Calculated properties

crystal & symmetry & theory & result \\
\hline
NaFe$_2$Br$_8$ & P$\bar{1}$ & r²SCAN+U+rVV10 & electron mass (at 12° from [01−1]) 48 m_e \\
KPbFeOF$_6$ & P2$_1$/m & r²SCAN+U & electron mass (along b) 9.6 m_e \\
CaMn2AsO4 & C2 & r²SCAN+U & electron mass (along a) 0.72 m_e; electron mass (normal to the ab plane) 0.80 m_e; electron mass (along b) 1.5 m_e \\
CsKBiF$_6$ & P$\bar{3}$1c & r2SCAN & electron mass (in the ab plane) 33 m_e; electron mass (along c) 38 m_e \\